Calculations on intermetallic Ru2Rh3Co3 [P3m1] (biaxial ε∥ = +3%, (0001) plane) with WC yield a magnetic moment per atom of 0.79 μB per atom.
With PBE, we obtain for CdZn2S3 (cadmium zinc sulfide) [P3m1] (+3% strain applied along the [11-20] axis) an average transverse strain of -0.912 %.
With PBE, we obtain for intermetallic TiV [Cmmm] (at the lattice parameters of TiNb) a density of states at the Fermi level of 2.298 states/eV per atom, a mean magnitude of the group velocity on the Fermi surface of 2.524 10⁵ m/s, a degree of spin polarisation around EF of -8.79 % and a max. atomic spin moment ms of 0.562 μ_B.
As measured, Al2O3 (R-3c) has a band gap of 8.7 eV (α, single crystal). With HSE06@PBE, we obtain for alpha-Al2O3 [R-3c] a calculated min. direct gap of 7.626 eV.